The etch step (*Ge)SiH2(OH) + H2O(g) → *GeH + SiH2(OH)2(g) (H2O breaking the last Si-Ge back bond) on slab of Ge(111) whose top-layer atoms are each capped with one H (supercell cross-section 1.25 nm²) was studied in HSE06-D3(BJ)//r2SCAN+rVV10 with a ωB97M-V cluster correction (remark: not checked against measurements), where its initial-state adsorption energy Ead (negative for binding) equals -0.35 eV, its reaction energy from separated reactants to separated products equals -0.64 eV, its relative energy of the adsorbed product state (separated reactants = 0) equals -0.92 eV and its desorption energy E_des of the volatile product equals 0.28 eV. Within RPBE//r2SCAN+rVV10, the reaction O-SiMe2Cl* + NH3 → O-SiMe2(NH2)* + HCl (co-reactant's ligand exchange; following O-H* + SiMe2Cl2 → O-SiMe2Cl* + HCl; the grafted Si is bonded to one O of the surface) on α-cristobalite SiO2(101) with 4.9 single silanols per nm² (1.63 nm² cell) (remark: not checked against measurements) is found to have a reactant Ead (negative for exothermic adsorption) of -0.30 eV, a reaction energy from separated reactants to separated products of 0.45 eV, a reaction energy from separated reactants to separated products at the most favorable site found of 0.35 eV, a relative energy of the adsorbed product state before desorption (separated reactants = 0) of 0.27 eV and a desorption energy of the gaseous byproduct of 0.18 eV. Within rev-vdW-DF2//r2SCAN+rVV10, the reaction N-H* + Ta(NtBu)(NEt2)3 → N-Ta(NHtBu)(NEt2)3* (addition across a double bond) on β-Si₃N₄(0001) surface with 6.0 NH₂/nm² and 6.0 NH/nm² (slab area 1.50 nm² per cell) (remark: not checked against measurements) is found to have a reactant Ead (negative for exothermic adsorption) of -0.87 eV, a product energy relative to the isolated reactants of 0.54 eV and a reaction energy from separated reactants to product at the most stable site found of -0.27 eV. The reaction SiH4(g) + Cl* → SiH3* + HCl(g) (exchange with a surface group; the two bonds swap partners) at a surface Si atom on Si(111):Cl (slab area 1.15 nm² per cell) was studied in r2SCAN+rVV10 (remark: not checked against measurements), where its reactant Ead (negative for exothermic adsorption) equals -0.14 eV, its reaction energy from separated reactants to separated products equals 0.64 eV, its relative energy of the adsorbed product state before desorption (separated reactants = 0) equals 0.46 eV and its desorption energy of the gaseous byproduct equals 0.18 eV. Within RPBE//r2SCAN+rVV10, the reaction O-AlH2(NMe3)* + H2O → O-AlH(OH)(NMe3)* + H2 (co-reactant's ligand exchange; following O-H* + AlH3(NMe3) → O-AlH2(NMe3)* + H2; the grafted Al is bonded to one O and one OH of the surface) on hydroxylated α-Al₂O₃(0001) slab carrying 15.3 bridging OH groups per square nanometre (slab area 1.37 nm² per cell) (remark: not checked against measurements) is found to have a reactant Ead (negative for exothermic adsorption) of -0.24 eV, a reaction energy from separated reactants to separated products of -0.77 eV, a reaction energy from separated reactants to separated products at the most favorable site found of -1.00 eV, a relative energy of the adsorbed product state before desorption (separated reactants = 0) of -0.75 eV and a desorption energy of the gaseous byproduct of -0.03 eV.